DFT results

Formula  Case  Functional  Remark  Isotropic hf interaction constant a of ⁶⁹Ga [MHz]  Axial hyperfine coupling constant b of ⁶⁹Ga (with A∥ = a + 2b) [MHz]
GaN (gallium nitride)  boron-boron pair ($\mathrm{B_{Ga}}$–$\mathrm{B_{Ga}}$), charge +1, spin 1/2, about C1 symmetry, nucleus: Ga with 4 N at 1.91 to 2.01 Å, 2.01 Å from the atom with the most spin  r2SCAN on HSE06 geometries  the isotropic part lacks core polarization; in a test radical the isotropic part was over 25% off the all-electron value  -93.8  -3.26